DFT results

## ZnCdC2N4 (R-3m), 1:1 superlattice
BEEF-vdW results
electron effective mass: 0.64 m_e

## LiCuAl2S4 (I-4)
HSE results
computed band gap: 3.69 eV

## Sb2S2Te, ultrathin sheet, parallel-stacked bilayer, S on top of Sb
HSE06+D3 results
electron affinity: 4.73 eV

## SnGeSi6 (I-4), 1:1 superlattice
HSE results
density: 3.410 g/cm³
mean distance to the nearest neighbour: 2.387 Å
lattice constant a: 5.601 Å
lattice constant c: 11.17 Å
mean distance from Ge to its 4 nearest neighbours: 2.424 Å
mean distance from Sn to its 4 nearest neighbours: 2.559 Å

## SnBiTe3 (P21/m)
rev-vdW-DF2 results
density of states within about 0.4 eV of the Fermi level: 0.497 states/eV per atom

## MgHgCd2Se4 (I-4), 1:1 superlattice
MGGAC results
hole mass (harmonic mean over directions): 0.389 m_e

## CoNi3Se4 (P-43m)
rVV10 results
computed band gap: 0.00 eV

## Ti2SeS (P-3m1), 4 + 4 superlattice
N12 results
volume: 15.0 Å³/atom